Calculated properties

Within r²SCAN, a neutral vacancy on the Hf sublattice (V_Hf) in a sheet of HfZrS4 (supercell size: 24 atoms) is found to have an electron affinity of 5.12 eV. Within r2SCAN+SOC, C14 Laves phase ScTc2 (P6_3/mmc, no. 194) is found to have a density of states within about 0.4 eV of the Fermi level of 0.854 states/eV per atom. Neutral antisite Pb on the Tl sublattice (Pb_Tl) in Tl2PbHfS4 (C2/c, no. 15) (32-atom simulation cell, with respect to the elemental phases) was studied in MACE-MPA-0 (machine-learned potential), where its formation energy equals 0.59 eV. Within r²SCAN, neutral antisite In on the Pd sublattice (In_Pd) (site 1 of 3) in Mg4Pd3In (P4/mmm, no. 123) (32-atom simulation cell, with respect to the elemental phases) is found to have a formation energy of 1.31 eV.